Computed values

Compound & Space group & System & experiment & Theory & Remark & Result \\
\hline
Ti2CN & R-3m, No. 166 & W-for-Ti substitution (next to 6 N), W doping level: 6.25% & - & DFT (r2SCAN) & - & lattice constant a 3.034 Å; lattice constant c 29.76 Å; mean distance from the doped site to its 6 nearest neighbours 2.150 Å; change in volume per atom 0.320 % \\
Pd5CdSe & P4/mmm, No. 123 & neutral antisite Se on the Cd sublattice, 28 atoms per supercell & - & DFT (r2SCAN) & - & density of states within about 0.4 eV of the Fermi level 0.471 states/eV per atom \\
YIn3N4 & Pm-3m, No. 221 & - & - & DFT (PBE) & - & density of states within about 0.4 eV of the Fermi level 0.053 states/eV per atom \\
Mg2SnBr6 & C2/m, No. 12 & two-dimensional (2D) nanosheet, 1L nanosheet & - & r2SCAN+D3(BJ) & doubtful: it includes the strain energy of another functional's geometry & formation energy -1.53 eV/atom \\
YInH6O6 & P-6 & - & - & DFT (PBE) & - & electron effective mass 0.38 m_e \\
MgPbO2 & P4mm & - & - & r2SCAN+rVV10 & - & density 6.236 g/cm³; mean distance to the nearest neighbour 2.127 Å; mean distance from Mg to its 4 nearest neighbours 1.992 Å \\
Ti4MoW3C4N4 & P3m1, No. 156 & - & - & DFT (PBE) & - & density 9.490 g/cm³; mean distance to the nearest neighbour 2.173 Å; lattice constant a 5.830 Å; lattice constant c 5.605 Å; mean distance from W to its 6 nearest neighbours 2.163 Å; mean distance from Mo to its 6 nearest neighbours 2.171 Å \\
Zn5S2Se3 & I-4m2 & (100) surface, 8.0 Å film & - & PBE+D3(BJ) & - & electron affinity 3.81 eV \\
Ga5AlP6 & P3m1, No. 156 & neutral Ga vacancy (site 1 of 5), 48 atoms per supercell & - & DFT (PBE) & - & largest spin moment on one atom 0.243 μB \\
Ca3GeO & Imma & neutral Ca vacancy (11-fold site), 30-atom cell, from the pure elements & - & MACE-MPA-0 (machine-learned potential) & - & formation energy 1.27 eV \\
Sc2InGa2N5 & R3m, No. 160 & Cd-for-Ga substitution (site 2 of 2), on 1 of 8 sublattice sites & - & DFT (PBEsol) & - & substitution energy 2.82 eV \\
Pb2ZrTiO6 & Amm2, No. 38 & - & - & DFT (LDA) & - & hole mass (harmonic mean over directions) 0.586 m_e \\
(001) TiO2 surface & Pnma, No. 62 & d_slab = 9.0 Å & bulk TiO2 (anatase, I41/amd): smallest direct gap = 3.5 eV & DFT (PBE) & - & computed smallest direct gap 2.774 eV \\
WMoSi4 & - & (100) film, about 8 Å thick ({001} on the underlying tetragonal axes), with As for the outermost Si & - & SCAN & - & work function 4.86 eV \\
Ge & P-3m1, No. 164 & neutral vacancy, vs. pure elements, 36 atoms/cell & Ge (Fd-3m): vacancy formation energy = 192.9 kJ/mol, or 1.999 eV & DFT (LDA) & doubtful: it includes the strain energy of another functional's geometry & formation energy 2.78 eV \\
Li2CdCl4 & Fd-3m & - & - & DFT (PBE) & - & hole mass (harmonic mean over directions) 1.520 m_e; shear modulus (Hill average) 10.23 GPa; Young's modulus (Hill average) 27.54 GPa; elastic constant C11 35.86 GPa; elastic constant C12 26.74 GPa; elastic constant C44 17.42 GPa \\